According to DFT-PBEsol, La2PtZnSi2 (P-6m2) (remark: doubtful: two programs disagree under PBEsol) has a resistivity times mean free path, ρλ (along c) of 31.27 10⁻¹⁶ Ω m².
At the DFT-PBEsol level, InAl3Ga3P4Sb3 (Cm) (+3% (001) biaxial strain, out-of-plane dimension fixed) shows an energy relative to the unstrained cell of 19.60 meV/atom and a mean in-plane stress, positive in tension of 4.049 GPa.
At the revTPSS level, HfWSi (Ima2) shows a density of states within about 0.2 eV of the Fermi level of 0.501 states/eV per atom.
At the evGW0@PBEsol level, Ca2MgSe3 (P-3m1) (with the lattice vectors of Ca2MgS3) shows a calculated band gap of 3.40 eV.